Simulation summary

| Compound | System | Method | Remark | ¹⁷O NMR quadrupolar coupling parameter C_Q [MHz] |
|---|---|---|---|---|
| non-crystalline InGaZnO4 | O atom (bonded to 1 Ga and 2 Zn at 1.79 to 1.93 Å), defect-free, quenched sample 5 | r²SCAN with semicore states | such values missed their lab check; a learned potential made the glass | 4.04 |